DFT results

- Ga2Si2O7 (space group P2_1/c, no. 14), (0 1 0) facet, 9.4 Å film: r2SCAN surface formation energy 1.21 J/m²